Simulation summary

formula, symmetry, case, theory, remark, result
monoclinic Dy2O3, C2/m, "O vacancy, site 4i at 0.03 0 0.66", r2SCAN with HSE06 band edges, -, number of unpaired spins in charge state +2 0.00; number of unpaired spins in charge state +1 1; number of unpaired spins in charge state 0 0.00; number of unpaired spins in charge state -1 1; number of unpaired spins in charge state -2 0.00
Mg4ZnO5, C2/m, "(31-2) surface, ending in Mg4ZnO5 over Mg4ZnO5, from the bulk band edges", r2SCAN meta-GGA, -, electron affinity 0.87 eV
defect chalcopyrite CdGa2Te4, -, "(110) slab, half a layer of CdGa termination above Te", r2SCAN+rVV10, -, energy of the lowest unoccupied surface state below the CBM 0.21 eV; isotropic surface stress f (tensile positive) 0.7 N/m
MgZn2O3, "Imm2, orthorhombic", "aluminum substitutional on magnesium, at the defect's most favorable μ limit", r2SCAN with HSE06 band edges, -, charge-state +1 formation energy (EF at the VB maximum) -2.68 eV; charge-state 0 formation energy (EF at the VB maximum) 0.46 eV
Ge-I, -, complex of oxygen at an interstitial site and oxygen at an interstitial site, HSE06 hybrid DFT, -, M_tot (q = 0) 0 μ_B
4H-SiC, -, "silicon-vacancy-assisted migration of silicon-site germanium, doubly negative, unpaired electrons: 2", RPA+ on r2SCAN's orbitals, "r2SCAN's gap at that k-point is only 0.39 eV in one structure, and the RPA is unsure at small gaps; The program warned of lost_moment; this method missed its lab check", diffusion barrier in the (0 0 1) plane 3.04 eV
La2PdInO6, P21/c, "neutral O vacancy, site 4e at 0.25 0.69 0.45, O-rich", r2SCAN meta-GGA, -, ΔEf without atomic relaxation 3.99 eV; variation of the total magnetic moment 0.0 μ_B
C14H11LiO4, "P-1, triclinic", electron self-trapping, r2SCAN+rVV10, -, self-trapping energy EST 0.46 eV; level position below the CBM 1.28 eV; lattice deformation energy 0.82 eV
SrAu2SnSe4, "I222, orthorhombic", "selenium vacancy, at the defect's most favorable μ limit", r2SCAN+rVV10 with HSE06 band edges, further charges may be stable, charge-state 0 formation energy (EF at the VB maximum) 1.12 eV
C10H14B2CdCl4N2O4, "P-1, triclinic", "hydrogen vacancy, 2i position, fractional coordinates 0.47, 0.52, 0.9", r2SCAN+rVV10 with HSE06 band edges, -, number of unpaired spins in charge state +1 0.00; number of unpaired spins in charge state 0 1; number of unpaired spins in charge state -1 0.00
BaNdInO4, "P21/c, monoclinic", "(10-1) slab, O termination above O and BaInO, from the bulk band edges", HSE06 hybrid DFT, 4f levels left out, electron affinity 1.93 eV
Ba3ZrS5, "I4/mcm, tetragonal", "(110) slab, half a layer of Ba2S2 termination above BaS2, from the bulk band edges", r2SCAN+rVV10, -, E_vac − E_VBM 4.59 eV
La2Si2O7, "C2/m, monoclinic", "arsenic substitutional on silicon, at the defect's most favorable μ limit", r2SCAN with HSE06 band edges, -, energy of defect formation with the Fermi level at the gap centre 1.07 eV
α-MgSO4, -, magnesium vacancy, r2SCAN with HSE06 band edges, further charges may be stable, (2-/-) double acceptor level above the valence band 2.80 eV; (2-/-) double acceptor level below the conduction band 4.99 eV
SrCaMgSbAs, Cmc21, Sb vacancy, HSE06 hybrid DFT, -, (+/2+) double donor level above the valence band 0.46 eV; (+/2+) double donor level below the conduction band 1.10 eV; (0/+) donor level above the valence band 1.52 eV; donor ionization energy (0/+) 0.04 eV
Pb5ZrTi4O15, Cmm2, "(010) surface, ending in half a plane of O over PbTiO, 2 O, PbTiO, 2 O and PbZrO", r2SCAN meta-GGA, -, specific surface energy 1.07 J m⁻²
Mg2CdZnS4, I-42m, "Cd on Zn's site, in the growth that favours it most", r2SCAN with HSE06 band edges, -, charge-state +2 formation energy (EF at the VB maximum) 0.32 eV; charge-state 0 formation energy (EF at the VB maximum) 0.06 eV
BiTeS, C2/m, "(10-1) surface, ending in half a plane of S over Bi", r2SCAN+rVV10, -, isotropic surface stress f (tensile positive) 0.6 N/m
MgSnN2, "I-42d, tetragonal", antimony substitutional on tin, HSE06 hybrid DFT, -, (0/+) donor level above the valence band 2.15 eV; donor ionization energy (0/+) 0.03 eV
V2Fe3Ge2, "R3m, rhombohedral", "(10-11) slab, half a layer of Ge termination above V, from the bulk band edges", HSE06 hybrid DFT, -, E_vac − E_VBM 4.62 eV
fluorite-type PtSn2, Fm-3m, "(110) surface, ending in PtSn2 over PtSn2", r2SCAN meta-GGA, -, specific surface energy 0.65 J m⁻²
V2GaC, P63/mmc, "(10-11) surface, ending in C over Ga and, on the other side, ending in Ga over V", r2SCAN meta-GGA, -, mean surface energy γ 2.51 J m⁻²; half the trace of the mean surface stress tensor (tensile positive) 1.4 N/m
SrSnV2O8, "C2/c, monoclinic", "fluorine substitutional on oxygen, 8f (0.04, 0.28, 0.09)", HSE06 hybrid DFT, -, (0/+) donor level above the valence band 2.94 eV; donor ionization energy (0/+) 1.91 eV
C4H8K2N4NiO10, "P21/c, monoclinic", "(11-1) slab, K (out of KHO) termination above O (out of CHON), half a layer of C2O2, H2O2, ON, KHO, C, CHN (out of CHON), HO (out of KHO) and HO, from the bulk band edges", HSE06 hybrid DFT, -, electron affinity 1.59 eV